DFT results

According to ωB97M-V//ωB97X-D3(BJ), the gas-phase electron-impact dissociative ionization NbF2Cl3 + e⁻ → F⁺ + NbFCl3 + 2e⁻ (remark: not checked against measurements) has a thermodynamic energy threshold E_thr at 0 K of 22.08 eV.